* cubic diamond (carbon), cobalt at a substitutional site, charge 0, spin 1/2, about C2v symmetry, nucleus: C with 3 C at 1.48 to 1.52 Å and 1 Co at 1.73 Å, 1.73 Å from the atom with the most spin, mean of 2 alike: DD-PBE0 on HSE06 geometries isotropic ¹³C hyperfine coupling constant 20.0 MHz, ¹³C anisotropic hyperfine parameter b (A∥ = a + 2b) 18.7 MHz, Voronoi spin population of the atom 0.146 electrons
* bixbyite diindium trioxide (Ia-3), oxygen-site fluorine complexed with oxygen-site carbon, charge 0, spin 1/2, about C1 symmetry, nucleus: C with 4 In at 2.11 to 2.33 Å, part of the defect and with the most spin: DD-PBE0 on HSE06 geometries (remark: this charge is never the stable one) isotropic ¹³C hyperfine coupling constant 40.8 MHz, ¹³C anisotropic hyperfine parameter b (A∥ = a + 2b) 55.3 MHz, Voronoi spin population of the atom 0.683 electrons
* 4H-carborundum, fluorine in an interstitial position complexed with silicon-site gallium, 4H polytype, charge -1, spin 1/2, on the hexagonal site of Si, about C1 symmetry, nucleus: C with 4 Si at 1.88 to 1.89 Å, 2.81 Å from the atom with the most spin: DD-PBE0 on HSE06 geometries (remark: this charge is never the stable one) isotropic ¹³C hyperfine coupling constant 20.7 MHz, ¹³C anisotropic hyperfine parameter b (A∥ = a + 2b) 5.77 MHz, Voronoi spin population of the atom 0.054 electrons
* h-boron nitride, hydrogen in an interstitial position complexed with nitrogen-site carbon, at the measured lattice, charge -1, spin 1/2, about C3v symmetry, nucleus: C with 1 H at 1.29 Å and 3 B at 1.51 Å, part of the defect, 1.29 Å from the atom with the most spin: r2SCAN on HSE06 geometries (remark: this charge is never the stable one; in a test radical the isotropic part was over 25% off the all-electron value) isotropic ¹³C hyperfine coupling constant 95.3 MHz, ¹³C anisotropic hyperfine parameter b (A∥ = a + 2b) 4.34 MHz
* wurtzite aluminium nitride, aluminum-site magnesium complexed with nitrogen-site carbon, charge +1, spin 1/2, about C1 symmetry, nucleus: C with 1 N at 1.59 Å, 3 Al at 1.93 to 2.25 Å and 1 Mg at 2.37 Å, part of the defect and with the most spin: HSE06 (remark: this charge is never the stable one) isotropic ¹³C hyperfine coupling constant 63.6 MHz, ¹³C anisotropic hyperfine parameter b (A∥ = a + 2b) 61.4 MHz, Voronoi spin population of the atom 0.661 electrons, PAW-sphere s spin population of the atom 0.021 electrons, PAW-sphere p spin population of the atom 0.334 electrons
* hafnium zirconate (Pc), oxygen-site carbon complexed with oxygen-site carbon, polar orthorhombic phase, Hf and Zr in alternate (001) planes, charge -1, spin 1/2, on the O site with 2 Hf and 2 Zr at a mean 2.19 Å and the O site with 2 Hf and 2 Zr at a mean 2.19 Å, about C1 symmetry, nucleus: C with 1 C at 1.46 Å, 2 Zr at 2.19 to 2.21 Å and 2 Hf at 2.33 to 2.56 Å, part of the defect and with the most spin: PBEsol on HSE06 geometries (remark: this charge is never the stable one) isotropic ¹³C hyperfine coupling constant 21.2 MHz, ¹³C anisotropic hyperfine parameter b (A∥ = a + 2b) 31.4 MHz, Voronoi spin population of the atom 0.355 electrons
* α-aluminum(III) oxide, aluminum-site lanthanum complexed with oxygen-site carbon, charge -1, spin 1/2, about C1 symmetry, nucleus: C with 3 Al at 1.89 to 1.96 Å and 1 La at 2.32 Å, part of the defect and with the most spin: HSE06 isotropic ¹³C hyperfine coupling constant 41.2 MHz, ¹³C anisotropic hyperfine parameter b (A∥ = a + 2b) 65.1 MHz, Voronoi spin population of the atom 0.739 electrons, PAW-sphere s spin population of the atom 0.018 electrons, PAW-sphere p spin population of the atom 0.365 electrons
* zincblende indium monophosphide, vacancy on the phosphorus sublattice complexed with phosphorus-site carbon, charge +1, spin 1/2, about Cs symmetry, nucleus: C with 4 In at 2.17 to 2.26 Å, part of the defect, 6.62 Å from the atom with the most spin: r2SCAN on HSE06 geometries (remark: this charge is never the stable one; in a test radical the isotropic part was over 25% off the all-electron value) isotropic ¹³C hyperfine coupling constant 1.22 MHz, ¹³C anisotropic hyperfine parameter b (A∥ = a + 2b) 0.79 MHz
* diamond-cubic germanium (Fd-3m), carbon-vacancy complex, at the measured lattice, charge -2, spin 1, about Cs symmetry, nucleus: C with 3 Ge at 1.99 to 2.00 Å, part of the defect and with the most spin: DD-PBE0 on HSE06 geometries isotropic ¹³C hyperfine coupling constant 29.4 MHz, ¹³C anisotropic hyperfine parameter b (A∥ = a + 2b) 19.6 MHz, Voronoi spin population of the atom 0.450 electrons